Computed values

compound & functional & remark & heat of reaction at 298 K (ΔH) [eV] \\
\hline
WOF4(g) + 2 Al(CH3)3(g) → W(s) + 2 Al(CH3)F2(g) + CO(g) + 3 CH4(g) & ωB97M-V with measured sublimation enthalpies & this method missed its lab check & -4.38 \\